Computed values

Within r2SCAN meta-GGA, the chlorine interstitial (Clᵢ) in TiSi₂ (Cmcm, #63) (most favorable site, Cl coordination: 4 Si + 3 Ti, host Si off-lattice) is found to have a shortest chlorine-silicon distance of 2.12 Å, a shortest chlorine-titanium distance of 2.28 Å and a Cl–vacancy distance (vacancy on the nearest ideal Si site) of 1.09 Å.